With r2SCAN meta-GGA, we obtain for Lu$_3$NiZn$_3$Ge$_2$ in P$\bar{6}$2m a mass density of 9.60 g/cm3, a signed distance to the hull of all other phases (positive above) of -36 meV per atom, an atomisation energy per atom of 3.99 eV atom⁻¹ and a total DOS at the Fermi energy of 0.32 per eV per atom.

With r2SCAN meta-GGA, we obtain for NiAs-type IrSn in P6$_3$/mmc a mass density of 13.30 g/cm3, a signed distance to the hull of all other phases (positive above) of -20 meV per atom, an atomisation energy per atom of 5.45 eV atom⁻¹ and a total DOS at the Fermi energy of 0.37 per eV per atom.